Calculated properties

When the etch step (*O)2SiF2 + FNO(g) → (*O)SiF3 + *ONO (FNO breaking the Si-O back bond; once the site has reacted with 1 HF) on low-cristobalite SiO2(101) surface with 4.9 F per 100 Å² (lateral cell size: 1.63 nm²) is calculated with transition-state theory on HSE06-D3(BJ)//r2SCAN+rVV10 with a ωB97M-V cluster correction (remark: r2SCAN+rVV10 missed its lab check on barriers; a lower path may exist), the log₁₀ of the barrier-crossing rate (s⁻¹ per free site) from the gas phase at 25 °C and 1 Torr is -9.5, the log₁₀ of the barrier-crossing rate (s⁻¹ per free site) from the gas phase at 250 °C and 1 Torr is -5.2, the log₁₀ of the barrier-crossing rate (s⁻¹ per free site) from the gas phase at 600 °C and 1 Torr is -2.7 and the log10 of the rate constant in s⁻¹ for reaction from the adsorbed state at 25 °C is -1.2.